HfZr3S8 in P-4m2, at 1.5 GPa / GGA-PBEsol / ΔV/V0 -1.428 %
RuO2 in P42/mnm / GGA-PBEsol / a-axis length 4.468 Å / c-axis length 3.093 Å / crystal density 7.156 g cm⁻³ / mean NN distance 1.934 Å / shortest O nearest-neighbour distance 1.934 Å / d_max from O to its first coordination shell 1.973 Å [lab value: a = 4.491, c = 3.106 Å (tetragonal), density 6.97 g/cm³ (rutile)]
LiBiO3 (lithium bismuthate) in #148 / SevenNet-0+D3(BJ) (machine-learned potential) / c44 13.99 GPa / Voigt-Reuss-Hill Poisson ratio ν_VRH 0.347
ordered Sc0.75In0.25N in #221, under 5 GPa / HSE / calculated band gap 1.2 eV